DFT results

Within r²SCAN, Ti5NbRh2 (space group I4/mmm) is found to have a states at the Fermi level per eV per atom of its element (Ti 3d) of 0.72, a states at the Fermi level per eV per atom of its element (Nb 4d) of 0.98 and a states at the Fermi level per eV per atom of its element (Rh 4d) of 0.23.
Within r²SCAN, Y6Co2Sb (space group Immm, orthorhombic) is found to have a states at Fermi level with spin-orbit coupling of 0.55 per eV per atom.